r2SCAN + spin-orbit coupling gives AgHgSbSe2 (P21/m) a spin splitting ΔE_VB of 0.00 meV, an α (VB spin splitting) of 0.00 eV Å, a CB spin splitting of 0.00 meV and a linear spin-splitting coefficient of the conduction band of 0.00 eV Å.
DFT (r2SCAN) gives intermetallic Er₄PdGa₁₂ (No. 229) a reflectivity for light of wavelength 450 nm of 65 %, a reflectivity for light of wavelength 550 nm of 61 %, a reflectivity for light of wavelength 633 nm of 63 % and a reflectivity for light of wavelength 650 nm of 63 %.